Simulation summary

Crystal, System, Theory, Remark, Result
distorted cubic TaN(100) without adsorbates, "N atom (bonded to C and N, and to Ta of the surface) of intact adsorbed benzotriazole, coverage 0.65 per nm²", r2SCAN ΔSCF on r2SCAN+rVV10 geometries, "its lab check passed, but had no case like this; the thin slab distorts; the surface is metastable, as it has a lower form; the slab is probably too thin, so it may be 0.4 eV off", "core-level N 1s binding energy (from the Fermi level, calibrated to one measured line) 398.80 eV; core-level N 1s binding-energy shift (relative to the substrate's own line) 0.37 eV; initial-state part of the N 1s shift (relative to the substrate's own line) -0.33 eV; final-state (screening) part of the N 1s shift (relative to the substrate's own line) 0.70 eV"
a shorted capacitor of tetragonal (P4mm) BaTiO3 (001) between Pt(001) electrodes, "17 cation planes thick, ending in BaO, fcc Pt strained to fit the film, abrupt single-domain model, with La in place of all the outermost cations at its top interface, polarized away from the top interface, reached by spontaneous reversal from the opposite polarity", LDA on r2SCAN+rVV10 geometries, not checked against measurements, shift of the top interface's electron barrier from the stoichiometric interface's (with the stoichiometric capacitor polarized the opposite way) 0.03 eV
Al(MeCp)(CH3)2 adsorbed on Al-terminated D023-ZrAl3(110), -, rev-vdW-DF2, "some starts fell apart, so it may be short-lived", shortest bond from adsorbate Al to surface Al 2.60 Å; shortest bond from adsorbate Al to surface Zr 2.92 Å; shortest bond from adsorbate C to surface Al 2.19 Å; longest Al-C bond length within the adsorbate 2.27 Å; longest C-C bond length within the adsorbate 1.50 Å
wet-etch reaction in which aqueous OH⁻ breaks the Si-Si bond of silicon modeled as a Si(SiH₃)F₂-SiH₃ cluster, "6 further explicit waters, etchant at 1 mol/L, associative path", r2SCAN-D4/SMD//B3LYP-D4, "this method missed its lab check; in ωB97M-V/SMD it lies below a neighboring minimum, so is no barrier from that side", "Gibbs energy of the first transition state relative to the separated reactants (Si-O forms and H transfer, 25 °C) 18.6 kJ/mol"
"Si-doped layered hexagonal Al₀.₇₅Sc₀.₂₅N with charge-compensating cation vacancies (Si on 6.25%, vacancies on 2.08% of cation sites), layers held flat", "clamped to the wurtzite phase's (0001) plane at 0% biaxial strain, one quasi-random Al32Sc12Si3N48 cell", DFT-r2SCAN, not checked against measurements, energy relative to the wurtzite film 292.8 meV per formula unit
third intermediate in the aqueous cleavage of the Si-N bond of Si(NH2)3-N(SiH3)2 (a cluster model of silicon nitride) by H2O2 (keeping its O-O bond), "3 further explicit waters, etchant at 1 mol/L, associative path; at this point: adduct", ωB97M-V/SMD//B3LYP-D4, -, Si-N Wiberg bond order (bond to the leaving group) 0.60; intrinsic atomic orbital charge on the central Si 1.68 e; intrinsic atomic orbital charge on the leaving N -1.32 e
the gas-phase protolysis RuOF4 + (CH3)3CNH2 → RuO((CH3)3CNH)F3 + HF, -, transition-state theory with Eckart tunneling on ωB97M-V//ωB97X-D3(BJ), "this method missed its lab check on rates; overstated, as the saddle lies below the reactants", "log10 of the reaction probability per collision (100 °C, high-pressure limit) -0.1; log10 of the reaction probability per collision (200 °C, high-pressure limit) -0.7; log10 of the reaction probability per collision (300 °C, high-pressure limit) -1.5; log10 of the reaction probability per collision (400 °C, high-pressure limit) -2.1"
bare La₂O₃(0001) in its hexagonal polymorph, "ordered monolayer of the amine C4H11N (R-NH2 → RNH2*, R = butyl), 4.99 molecules per nm², 2 per cell", rev-vdW-DF2, this kind of calculation missed its lab check; such tilts were far too large, mean tilt of the tails from the surface normal 46 degrees